Computed values

compound & symmetry & system & theory & lattice constant a [Å] & lattice constant c [Å] & density [g/cm³] & mean distance to the nearest neighbour [Å] & shortest distance from Si to its first shell of neighbours [Å] & longest distance from Si to its first shell of neighbours [Å] \\
\hline
rhombohedral RuPdSi4 & R-3m & +0.5% biaxial strain in the (0001) plane & PBE & 3.913 & 42.74 & 5.625 & 2.450 & 2.400 & 2.705 \\